Calculated properties

DFT (r2SCAN) run on UFeGa (P-62m, #189), ε_[0001] = +1.6%, uniaxial (remark: doubtful) finished: density of states within about 0.2 eV of the Fermi level = 1.250 states/eV per atom, spin polarisation near the Fermi level = 48.36 %, largest spin moment on one atom = 2.070 μB